Calculated properties

- Ti2CO in #141, (110) face, 6.0 Å thin film: SCAN+rVV10 (remark: doubtful: it includes the strain energy of another functional's geometry) specific surface energy 3.16 J/m^2
- Ba2Y2Bi2S in #139, (100) face, 7.7 Å thin film: r2SCAN meta-GGA specific surface energy 0.59 J/m^2
- TaWMo3 in #8, (010) face, 8.9 Å thin film: PET-OMAD-S (machine-learned potential) specific surface energy 3.09 J/m^2
- B2 YbIr, (110) face, 6.9 Å thin film: N12 specific surface energy 1.52 J/m^2